Simulation summary

DD-PBE0 on HSE06 geometries run on wurtzite ZnO [P63mc], Li on Zn's site next to Na on Zn's site, charge -1, spin 1/2, about C1 symmetry, nucleus: Zn with 4 O at 1.95 to 1.99 Å, 1.99 Å from the atom with the most spin finished: quadrupole coupling constant of ⁶⁷Zn = 14.5 MHz, net spin within the atom's Voronoi cell = 0.006 electrons